Simulation summary

| compound | space group | theory | result |
|---|---|---|---|
| Tl2BaZnF6 | R-3 | r2SCAN | splitting of the top two valence bands 0.05 eV |
| MnLi2NaBr6 | P1, triclinic | r2SCAN+U+rVV10 shifted to the HSE06 gap | zero-frequency electronic refractive index 2.20; high-frequency dielectric constant 4.84; refractive index at 589 nm 1.91; Δn (long-wavelength limit) 0.516; optical birefringence at 589 nm 0.326; absorption threshold for vertical transitions at α = 1 μm⁻¹ 1.21 eV |
| Ga2ZnAg4Mg2 | C2/m, monoclinic | r2SCAN | mean Bader effective charge Q_B of Mg 1.56 e; mean Bader effective charge Q_B of Ag -0.69 e; mean Bader effective charge Q_B of Zn 0.24 e; mean Bader effective charge Q_B of Ga -0.30 e |
| Nb2TiGe6 | C222, orthorhombic | r2SCAN | formation energy per atom -0.36 eV/atom |